Calculated properties

[DFT-r2SCAN] Pt-for-Ta substitution in amorphous Ta50N32O18, avg. over sites (remark: not checked against measurements; a learned potential made the glass): substitution energy (against bulk Pt and bulk Ta) = 0.98 eV
[DLPNO-CCSD(T)/CBS//B3LYP-D4 plus ωB97M-V/SMD solvation] aqueous cleavage of the Si-O bond of Si(CH3)2-O in the ring Si(CH3)2O(SiH2O) (a cluster model of a low-k organosilicate) by acid hydrolysis with H3O⁺, plus 3 explicit H2O, etchant conc. 1 M, proceeding associatively (remark: this method missed its lab check; probably too high, as the hydronium must stay beside the bond): Gibbs energy barrier at 25 °C (largest rise from the reactants or any minimum reached first) = 53.5 kJ/mol, log10 of the Eyring rate per bond in s⁻¹ (25 °C, 1 mol/L of etchant) = 3.4